Computed values

We ran PBE on ordered Mg0.5Cd0.5Ga2O4 (F-43m) and found that its a-axis length is 8.616 Å.
We ran PBE on a (100) film of CoNi3Si4 (about 8 Å thick (on the ordered crystal's own axes)) and found that its a-axis length is 3.282 Å, its lattice constant b is 7.710 Å, its nearest-neighbor distance averaged over all atoms is 2.293 Å and its z_max − z_min of the atomic positions is 6.741 Å.
We ran PBE+D3(BJ) on chlorine substituting for selenium in VWS3Se (P3m1) (25% Cl-doped) and found that its a-axis length is 3.164 Å, its c is 12.09 Å, its ⟨d⟩ from the doped site to its 3 NNs is 2.418 Å and its atomic volume change ΔΩ/Ω0 is -0.947 %.
We ran PBEsol on Ti2WHfO8 (Pm) and found that its a-axis length is 6.394 Å, its lattice constant b is 3.963 Å and its c is 8.191 Å.